Calculated properties

Within r²SCAN, an O atom (bonded to 1 In and 2 Ga at 1.81 to 2.24 Å) in amorphous ternary oxide containing indium and gallium in a mole ratio of 1 to 1 (pristine structure from quench run 2) (remark: such values missed their lab check; a learned potential made the glass) is found to have a ¹⁷O quadrupolar coupling constant C_Q of 4.96 MHz and an asymmetry η$_Q$ of the quadrupole coupling tensor of 0.88.
The reaction Hf* + SiF4(g) → [1 Si in Hf's place]* + HfF4(g) at a top Hf atom (originally bonded to 5 O) on adsorbate-free amorphous HfO$_2$ (periodic surface cell, 1.19 nm² in area) was studied in ωB97M-V//r2SCAN+rVV10 (remark: not checked against measurements; one patch of a glass that a learned potential made), where its reaction energy of the conversion equals 1.42 eV.
An O atom (bonded to C; O-C 1.14 Å) of intact adsorbed W(CO)6 on Mo(110), with half a layer of O in threefold hollows (2×1) (coverage 0.89 per nm²) was studied in r2SCAN+rVV10 (remark: at best metastable, as a reacted form is lower), where its height h above the top non-H atom of the adsorbate-free slab equals 3.8 Å.
A Zn atom (bonded to 4 O; to 5 O without the defect; 1.73 Å from the defect) at an O vacancy holding one H (charge -1; as H on metal; the missing O was bonded to 2 In and 1 Ga; nearest metals Zn at 1.7 Å, In at 2.0 Å, In at 2.5 Å, Zn at 3.0 Å and Ga at 3.5 Å) in InGaZnO$_4$ (amorphous, quench rate = 270 K/ps) was studied in r²SCAN (remark: such values missed their lab check; a learned potential made the glass; it may ionize in a larger cell; metals trap two of the electrons, and in HSE06 such forms are almost never as stable as charge +1), where its nuclear quadrupole coupling constant C_Q of ⁶⁷Zn equals -20.3 MHz and its asymmetry η$_Q$ of the quadrupole coupling tensor equals 0.70.
heavily Si-doped ZnO (P6₃mc) at a doping level of 8.8×10²⁰ cm⁻³ (2.08% of Zn replaced) (neutral dopants on a regular lattice, r2SCAN cell of the dopant-free crystal, SOC off) was studied in HSE06 on r2SCAN geometries (remark: this method missed its lab check), where its calculated change in E$_g$ on adding as many electrons to the undoped host in jellium equals -0.192 eV, its absorption-edge upshift ΔE (undoped host + jellium, same electron concentration n) equals 1.503 eV, its electron optical effective mass (undoped host, same electron concentration, jellium background) equals 0.479 m_0 and its Drude plasma frequency of the pristine host with the same electron concentration and a uniform compensating background equals 2.25 eV.
A surface F atom (bonded to 2 Al; 2.4 Å below the adsorbate-free surface's top heavy atom) beside intact adsorbed BCl3 on amorphous Al$_2$O$_3$ with 7.2 F atoms/nm² (at a coverage of 0.90/nm²) was studied in r2SCAN+rVV10 (remark: one small patch, and a learned potential made the glass; the surface is metastable, as it has a lower form; partly dissociated, with a bond stretched by over 18%; at best metastable, as a reacted form is lower; a bond of the surface opens), where its d$_{min}$(F–Al) equals 1.80 Å and its d$_{max}$(F–Al) equals 1.92 Å.
Within HSE06, an O vacancy near the interface of Al2O3 on Ge(001) (1.4 Å into the amorphous Al2O3 from interface 1, the upper (001) face of Ge against Al2O3, at a site bonded to 1 Al + 1 Ge) (remark: one site in one model; a metastable level; includes a wider rearrangement of the stack; the carrier is trapped on other atoms nearby; not converged with the cell's size; a lower structure may be missing; this method missed its lab check; includes rebonding) is found to have a vertical charge transition level above the Ge VBM (charge +1 → +2) of -0.01 eV, a Franck-Condon relaxation energy in charge state +2 after the vertical transition from +1 of 0.37 eV and a ΔQ (+2/+1) of 6.9 amu^½ Å.
The cell's unreacted O-H bonds (5, held in place) around the step Hf-O-H* + SiH3(NiPr2) → Hf-O-SiH3* + HNiPr2 (earlier: HfCl4 binds at O-H and loses Cl as HCl, then H2O replaces the grafted group's Cl with OH, releasing HCl (three times)) on hydroxylated α-cristobalite SiO$_2$(101) (single silanols, 4.9 OH/nm²) (computational cell 1.6 nm² in area) was studied in PBEsol Born charges (remark: not checked against measurements; the product may have lower forms; rough, from few k-points), where its total IR intensity of their stretching modes after the reaction step (electric field normal to the surface) equals 278 km/mol.